In6NP5 (space group Pmm2, orthorhombic), neutral vacancy on the P sublattice (site 3 of 3), vs. pure elements, 24 atoms/cell
functional: PBEsol
E_form: 2.1 eV